Calculated properties

r2SCAN run on SiC (P63mc), Zr migration by the interstitial mechanism, 4H, charge +4 finished: migration barrier (within the (0 0 1) plane) = 1.76 eV, upper bound on the migration barrier (in all three dimensions) = 3.13 eV
r2SCAN run on Ge₃Sb₄O₁₂ (I4̄3d) finished: nearest neighbours (Ge–O) = 1.75 Å, nearest neighbours (Sb–O) = 2.01 Å